Simulation summary

At the r2SCAN+rVV10 level, the reaction H2 → H* + H* (dissociative adsorption) on bare Ge(100), with buckled dimers (p(2×2)) (1.28 nm² cell) shows a H-Ge distance at the transition state (a bond that the reaction forms, shorter of two) of 1.82 Å, a H-Ge distance at the transition state (a bond that the reaction forms, longer of two) of 1.83 Å, a H-H distance at the transition state (a bond that the reaction breaks) of 1.06 Å and a lower bound on the transition state's imaginary frequency of 1025 cm-1.